First-principles data

| formula | case | theory | remark | result |
|---|---|---|---|---|
| elementary step cyclo[CH$_{2}$CH$_{2}$CHCHCH]* → CpH* + H* over Ir(100) | - | harmonic transition-state theory on RPBE//rev-vdW-DF2 | - | lg(k$_{fwd}$/s⁻¹) at 200 °C 11.7; lg(k$_{fwd}$/s⁻¹) at 300 °C 12.0; lg(k$_{fwd}$/s⁻¹) at 400 °C 12.2; log10(k$_{rev}$/s⁻¹) at 300 °C, per site at unit coverages 5.2 |
| reaction Rh(cod)(Cp)* + O* → Rh(Cp)* + cyclo[CH(O)CH2CH2CHCHCH2CH2CH]* on Rh(111) precovered with 5.1 O per nm² | 1.57 nm² cell, cod: 1,5-cyclooctadiene | harmonic transition-state theory on RPBE//rev-vdW-DF2 | the barrier may be too high, as the path starts above the reactants' lowest state; only an estimate, as no saddle converged; may be too fast, as any rise to the separated fragments isn't counted | log10 of the forward rate constant in site⁻¹ s⁻¹ at 200 °C and unit coverages -22.4; log10 of the forward rate constant in site⁻¹ s⁻¹ at 300 °C and unit coverages -16.2; log10 of the forward rate constant in site⁻¹ s⁻¹ at 400 °C and unit coverages -11.9 |
| SiH$_{2}$Br$_{2}$(ads) → SiH$_{2}$Br(ads) + Br(ads) on the Mo(111) surface | - | harmonic transition-state theory on RPBE//rev-vdW-DF2 | it probably has a faster way to split; the saddle is mainly another motion than the bond's breaking; further bonds break past the saddle | lg(k$_{fwd}$/s⁻¹) at 200 °C 12.3; lg(k$_{fwd}$/s⁻¹) at 300 °C 12.4; lg(k$_{fwd}$/s⁻¹) at 400 °C 12.4; log10(k$_{rev}$/s⁻¹) at 300 °C, per site at unit coverages -12.4; log10 of the fraction of gas-phase collisions with the surface that lead to reaction at 300 °C -4.6 |